{"formula": "BaSrZrMnO6", "sg": "No. 47", "xc": "DFT (PBE)", "remark": "not the ground state; doubtful: the cell and its end members may not have kept one structure", "energy of mixing from Sr2ZrMnO6 and Ba2ZrMnO6 in the P4/mmm structure [meV/atom]": 2.821}